DFT results

crystal	space group	method	p-type Fermi surface complexity factor calculated with the HSE06 hybrid functional	minimum effective mass of holes over all directions at the HSE06 level [m₀]	HSE06-calculated hole mass mh along the highest-mass direction [m₀]	HSE06 minimum direct VB1–VB2 splitting near the VBM [eV]	assured p-type complexity factor at the HSE06 level	assured valence-band density of states effective mass at the HSE06 level [m₀]
orthorhombic Al4GaSb5	Imm2, #44	HSE06	1.7	0.35	0.38	0.01	1.7	0.51
orthorhombic Ge3SiTe4	Pmn2_1, #31	HSE06	6.5	0.05	0.97	0.06	4.4	0.24
tetragonal Cd4MgTe5	I-4m2, #119	HSE06	1.3	0.59	0.67	0.02	1.3	0.73
tetragonal HgSnTe4Tl2	I-42m, #121	HSE06	1.3	0.30	1.39	0.57	1.3	0.49
monoclinic Ag2CdS3SeSn	Cm, #8	HSE06	2.1	0.30	4.16	0.03	2.1	1.05
monoclinic In2S4Sn	C2/m, #12	HSE06	6.2	0.20	6.62	1.40	3.9	0.92
tetragonal AgAsIn2Te2	I-4m2, #119	HSE06	0.6	0.31	0.54	0.12	0.6	0.27
monoclinic Ag2Se3SnTeZn	Cm, #8	HSE06	1.4	0.17	2.71	0.19	1.4	0.49
chalcopyrite zinc silicon arsenide	-	HSE06	0.9	0.29	0.43	0.04	0.9	0.34
hexagonal antiperovskite Ba3NSb	-	HSE06	0.9	0.23	0.39	0.04	0.9	0.29
CdBeS2	Pna21	HSE06	1.1	0.68	1.68	0.03	1.1	1.08
monoclinic Ga2GeS4	C2/m, #12	HSE06	4.4	0.21	1.72	1.64	1.8	0.46